First-principles data

Ti3Nb4N7 [R-3m] by GAM → DOS within ~0.4 eV of E_F 0.474 states/eV per atom
Zr2Sn2S7Se [P3m1] by DFT (LDA) (remark: doubtful: it includes the strain energy of another functional's geometry) → heat of formation -1.07 eV/atom